Simulation summary

crystal	space group	theory	formation energy [eV/atom]
Gd₂Ni₈PbGe	Immm, no. 71	r2SCAN	-0.30